With RPBE//rev-vdW-DF2, we obtain for the reaction Ru(OH)F4* → RuF4* + OH* on Ru(0001) a forward activation barrier from the adsorbed reactant of 0.46 eV.